## Ir₄ScB₄ in P4₂/nmc, 193Ir Mössbauer spectrum
DFT (r2SCAN) results
Mössbauer quadrupole splitting of iridium: -1.71 mm/s
V_zz(Ir): -9.69 ×10²¹ V/m²
EFG asymmetry (Ir): 0.97

## ZrO2 in Pca21, Ru on Zr's site
hybrid DFT (HSE06) results
remark: further charges may be stable
no-phonon line energy for electron trapping by the defect in charge state 0: 2.87 eV
relaxation energy E_rel (electron capture, initial charge 0): 1.01 eV
average phonon energy ⟨ħω⟩ for electron trapping at a defect of charge 0: 71 meV
PL peak position for radiative electron capture by the 0 charge state: 1.86 eV
emission FWHM at 300 K for electron capture in charge state 0: 0.67 eV

## TaAu₃Te₄ in P4̄3m, 197Au Mössbauer spectrum
r2SCAN+rVV10 results
Mössbauer quadrupole splitting of gold: -1.35 mm/s
V_zz(Au): -12.8 ×10²¹ V/m²
EFG asymmetry (Au): 0.00

## IrMn₂Si in F4̄3m, 193Ir Mössbauer spectrum
DFT (r2SCAN) results
Mössbauer quadrupole splitting of iridium: 0.70 mm/s
V_zz(Ir): 4.53 ×10²¹ V/m²
EFG asymmetry (Ir): 0.00